1. In4SnTe5(100) surface (I4/mmm, tetragonal), 4.4-Å-thick slab: r2SCAN mean nearest-neighbor separation 2.895 Å, extent of the slab's atomic coordinates along the surface normal 3.467 Å, shortest interatomic distance d_min 2.771 Å
2. Cr2TeO6, (001) film, about 9 Å thick, with Se for the outermost O: PBEsol mean nearest-neighbor separation 2.003 Å, vertical distance between the top and bottom atoms 11.47 Å, separation between a replacement atom and the closest atom in the rest of the thin film 2.373 Å